First-principles data

Formula	Symmetry	System	Functional	Remark	Result
TiN(111), with a full layer of O in the places of the next N, and H on one O in three	-	N atom (in C6H20N3Sn, which has no bond to the surface; bonded to 2 C and Sn) of reacted Sn(NMe2)4 (split into C6H20N3Sn (with H2 from the slab, with no bond to the surface) and C2H7N (with H from the slab, with no bond to the surface)), coverage 1.08 per nm²	r2SCAN ΔSCF on r2SCAN+rVV10 geometries	its lab check passed, but had no case like this; an idealized termination; other products may be lower; the hole is probably overscreened in this small cell; a charge-transfer final state, so the main line may lie higher	N 1s binding energy (referenced to the Fermi level, calibrated to one measured line) 398.74 eV; nitrogen 1s core-electron binding energy shift (ΔCEBE) from the same level in the substrate 1.52 eV; final-state (screening) contribution to the N 1s binding energy shift from the substrate line 2.42 eV
(010) 180° DW in polar Pca21-phase HfO2	-	with the tetragonal pattern reversed and the polar layers in register, which is locally Pbca, strained across the polar axis by 0% along a and -3% along b	r2SCAN+rVV10	-	⟨d(Hf)⟩ in the domain interior 2.131 Å; average bond length of Hf at the domain wall 2.130 Å; mean hafnium bond length at the transition state of the moving domain wall 2.119 Å
a-InGaZnO (In:Ga:Zn = 2:1:1)	-	O atom (neighbours Ga at 1.92 Å (which has 6 O), In at 2.01 Å (5 O), In at 2.06 Å (4 O); 3.33 Å from the defect) at an O vacancy holding one H (charge -1; as H on metal; the missing O was bonded to 3 In and 1 Zn; nearest metals Zn at 1.9 Å, In at 2.2 Å, In at 2.2 Å, In at 2.8 Å and Zn at 3.5 Å)	HSE06 ΔSCF on r2SCAN geometries	not checked against measurements; a learned potential made the glass; it may ionize in a larger cell; metals trap two of the electrons, and in HSE06 such forms are almost never as stable as charge +1; without the cell's charged background, about 0.2 eV higher per unit of positive charge	O 1s XPS binding energy shift vs. the mean over O atoms in the defect-free film -0.09 eV
CNH(ads) on CoSi2(110) with Co/Si termination	-	-	optB88-vdW//rev-vdW-DF2	the same calculation in rev-vdW-DF2 missed its lab check	formation energy w.r.t. CH4(g) + NH3(g) + H2(g) 1.91 eV
C-substituted InP (F-43m, In-site dopant fraction 6.25%, dopant concentration 1.2×10²¹ cm⁻³)	-	periodic array of neutral dopants, at the undoped r2SCAN+rVV10 lattice, site symmetry 3m, no spin-orbit coupling	TASK on r2SCAN geometries	not checked against measurements; another form is close in energy, and other methods may prefer it; the valence band edge is ill-defined	calculated mean energy of the majority-spin in-gap impurity band above the valence band maximum 0.49 eV; calculated lowest energy of the dopant-induced majority-spin band in the gap, referenced to the top of the valence band 0.32 eV; calculated top of the spin-up (majority) in-gap impurity band, referenced to the valence band top 0.60 eV; occupancy of the majority-spin in-gap impurity band 100 %; in-gap IB weight on C (majority spin, ↑) 27 %; projection of the spin-up (majority) in-gap impurity band onto the atoms adjacent to C 25 %
the gas-phase dissociative ionization e⁻ + CHFClI → CHFI + Cl⁺ + 2 e⁻	-	-	B2GP-PLYP-D3(BJ)//ωB97X-D3(BJ)	this method's mean absolute error is over its lab check's limit	0 K thermochemical threshold energy 16.21 eV
amorphous organosilicate dielectric (SiCOH) with a CH2 bridge fraction of 0.25 (model composition Si32C16O48H32)	-	reaction Si-C + HCl → Si-Cl + H-C of one molecule with one Si-C bond, averaged over 3 representative bonds	r2SCAN on r2SCAN+rVV10 geometries	barely checked against measurements; the glass is a bond-switching model; probably about 0.2 eV too low, to judge by coupled cluster on molecules	energy of the transition state with respect to the separated reactants (free molecule and glass) 1.91 eV; reaction barrier measured from the molecule's most stable state beside the bond 1.96 eV
gas-phase reaction InCl2(NEt2) → InCl(NEt2) + Cl	-	-	a collision-limit estimate on ωB97M(2)//PBE0-D3(BJ)	not checked against measurements	upper bound on log10(k∞/s⁻¹) at 200 °C -23.4; upper bound on log10(k∞/s⁻¹) at 300 °C -16.3; upper bound on log10(k∞/s⁻¹) at 400 °C -11.3
LaMg2Pd	Cmcm	r2SCAN structure, axes a < c < b	PBEsol + Boltzmann transport with a constant relaxation time	the same calculation in r2SCAN missed its lab check on Hall coefficients for a constant mean free path; the mean Hall coefficient's sign depends on the scattering that is assumed; so anisotropic that a polycrystal's value can lie far from the mean	low-field ordinary Hall constant at 295 K for a field applied along the a direction (positive if hole-like) 6.44 ×10⁻¹⁰ m³/C; ordinary low-field Hall coefficient R_H for B ∥ b at 295 K (negative for electrons) -3.51 ×10⁻¹⁰ m³/C; low-field ordinary R_H (295 K, H ∥ c) -9.12 ×10⁻¹⁰ m³/C; orientation-averaged normal Hall coefficient at 295 K (low field, negative for n-type conduction) -2.06 ×10⁻¹⁰ m³/C
4H-carborundum	-	Cu_C, neutral defects on carbon k sites in 4H, 3 unpaired spins each, orientationally averaged	HSE06 (partly with r2SCAN force constants) + T-matrix and Boltzmann transport	the same calculation in r2SCAN missed its lab check; leaves out scattering by the defect's spin or reorientation; from a small supercell, whose images affect the defect strongly	threshold defect concentration (10% decrease in lattice thermal conductivity κ_lat, 300 K) 1.5e+18 cm^-3; threshold defect concentration (50% decrease in lattice thermal conductivity κ_lat, 300 K) 4.4e+19 cm^-3
In-Zn-O in the amorphous phase (In:Zn at. ratio 1:3)	-	Zn atom (bonded to 4 O; to 5 O without the defect; 3.64 Å from the defect) at interstitial H (charge -1; as a hydroxyl; nearest metals Zn at 2.3 Å, Zn at 2.4 Å, In at 2.7 Å, Zn at 2.7 Å and Zn at 2.8 Å)	HSE06 on r2SCAN geometries	such values missed their lab check; a learned potential made the glass; it may ionize in a larger cell; metals trap two of the electrons, and in HSE06 such forms are almost never as stable as charge +1	C_Q(⁶⁷Zn) -21.9 MHz
Si–Ge bond oxidation by peracetic acid in water (Si(SiH3)2(OH)–GeH3 cluster model of SiGe)	-	3 extra explicit H2O, [etchant] = 1 M, multistep oxidation pathway	PBE0-D3(BJ)/SMD//B3LYP-D4	this method missed its lab check; the change with temperature is unreliable; ωB97M-V's barriers for Ge and SiGe are far above those from measured etch rates	log10 of the pseudo-first-order Eyring rate constant per bond in s⁻¹ at 80 °C and 1 mol/L etchant -0.6